DFT results

A neutral Ge vacancy (site 1 of 4) in Ge4 Si1 [C2/m] (30-atom host supercell) was studied in PBE0 (remark: doubtful), where its total magnetization of the cell equals 0.500 Bohr magnetons and its highest spin magnetic moment among all atomic sites equals 0.140 Bohr magnetons.
Within PET-MAD-S 1.6 (machine-learned potential), a (11-20)-oriented N1 Ti2 surface [R-3m] (t_film = 4.5 Å) is found to have a surface energy per unit area of 2.98 J/m2.